| crystal | symmetry | case | method | result |
|---|---|---|---|---|
| monoclinic ZrTi2TaN4 | P2/m, No. 10 | - | DFT-HSE06 | density of electronic states g(E) within roughly 0.4 eV on either side of the Fermi level 0.338 states/eV per atom |
| BaCu2Se2 | P-3m1 | (11-20) surface, 10.4 Å film | MS-B86bl | EA 2.15 eV |